{"compound": "TiAsTe4", "space_group": "#10", "method": "WC", "electronic density of states near the Fermi level (within about 0.2 eV) [states/eV per atom]": 0.512}
{"compound": "Hf5In2Sn", "space_group": "I4/mmm", "method": "optB88-vdW", "electronic density of states near the Fermi level (within about 0.2 eV) [states/eV per atom]": 0.785}
{"compound": "YAg2Ga2", "space_group": "I4/mmm", "method": "r2SCAN", "electronic density of states near the Fermi level (within about 0.2 eV) [states/eV per atom]": 0.475, "Voigt–Reuss–Hill shear modulus [GPa]": 30.63, "Young's modulus E in the Hill approximation [GPa]": 82.67, "C11 [GPa]": 121.0, "C12 [GPa]": 66.92, "C13 [GPa]": 80.70}
{"compound": "Y2CoNi4Si3", "space_group": "P-4m2", "system": "+2% uniaxial strain along [100], other dimensions held", "method": "TPSS", "electronic density of states near the Fermi level (within about 0.2 eV) [states/eV per atom]": 0.737, "spin polarisation in the vicinity of the Fermi level [%]": -10.93, "maximum site-projected spin moment [μ_B]": 1.670}
{"compound": "Mg2ZnTi", "space_group": "#123", "method": "LDA (VWN)", "electronic density of states near the Fermi level (within about 0.2 eV) [states/eV per atom]": 0.873, "⟨v_F⟩ [10⁵ m/s]": 3.122}
{"compound": "Sc4CoAu2Ga", "space_group": "R-3m", "method": "OFR2", "electronic density of states near the Fermi level (within about 0.2 eV) [states/eV per atom]": 0.644}
{"compound": "BiPtTlO6", "space_group": "#149", "method": "LDA", "electronic density of states near the Fermi level (within about 0.2 eV) [states/eV per atom]": 0.189}
{"compound": "CuGeBi2", "space_group": "#122", "method": "HSE06", "electronic density of states near the Fermi level (within about 0.2 eV) [states/eV per atom]": 0.403}